compound  case  functional  remark  result
amorphous SiO2 slab with 4.1 Si-bound CH3 groups per nm² of surface  etch step (*O)3Si(CH3) + HF(g) + H2O(g) → (*O)2SiF(CH3) + *OH + H2O(g) (HF breaking the Si-O back bond, with H2O as the proton's relay), Si site with initial Si-O bond lengths of 1.62, 1.64 and 1.67 Å and Si-C of 1.85 Å, cleavage of the 1.62 Å bond, 1.45 nm² surface cell  transition-state theory on RPBE//r2SCAN+rVV10  r2SCAN+rVV10 missed its lab check on barriers; may include the release of crowding strain; one patch of a glass that a learned potential made; one site of one small amorphous model  log10 of the rate constant of crossing the barrier in s⁻¹ (from the adsorbed state, 25 °C) -9.6; log10 of the rate constant of crossing the barrier in s⁻¹ (from the adsorbed state, 250 °C) -0.9; log10 of the rate constant of crossing the barrier in s⁻¹ (from the adsorbed state, 600 °C) 3.6
clean Si(001)-2×1 with rebonded SB steps  reaction SiHCl3(g) → SiCl3* + H* (dissociative adsorption) at the two atoms of the upper terrace's last dimer (bare Si and bare Si), 4.73 nm² cell  transition-state theory on r2SCAN+rVV10  this method missed its lab check on barriers; the steps were kept buckled, though a level form with spins is lower in some methods  log10 of the rate constant of crossing the barrier in s⁻¹ (from the adsorbed state, 800 °C) 9.9; log10 of the rate constant of crossing the barrier in s⁻¹ (from the adsorbed state, 1000 °C) 10.2
Si0.5Ge0.5(100), with OH on each dimer's Si and H on its Ge, on alternate sides of the row  etch step (*Ge)(*GeH)(*Si)Si(OH) + H2O(g) + H2O(g) → (*GeH)(*Si)Si(OH)2 + *GeH + H2O(g) (H2O breaking the Si-Ge back bond, with a second H2O as the proton's relay), at the Si that starts bonded to O at 1.66, Si at 2.36, Ge at 2.39 and Ge at 2.47 Å, whose 2.39 Å bond breaks, 1.22 nm² cell  transition-state theory on RPBE//r2SCAN+rVV10  r2SCAN+rVV10 missed its lab check on barriers; a higher saddle may lie on the way; a lower path may exist; one random arrangement of the alloy  log10 of the rate constant of crossing the barrier in s⁻¹ (from the adsorbed state, 25 °C) -20.5; log10 of the rate constant of crossing the barrier in s⁻¹ (from the adsorbed state, 250 °C) -7.0; log10 of the rate constant of crossing the barrier in s⁻¹ (from the adsorbed state, 600 °C) 0.1